Calculations on a foreign Mn atom on the (0001) crystal face of ruthenium in No. 194 (unreconstructed vicinal (01-19) surface, close-packed A-type step (square microfacet), alternating A and B steps, average terrace width 10.5 Å, one Mn per 8.1 Å of step length, Mn adatom at an fcc hollow site on the terrace) with PBEsol (remark: not checked against measurements; on a coarse k-mesh) yield an energy above its best site as an adatom on the terrace of 0.16 eV.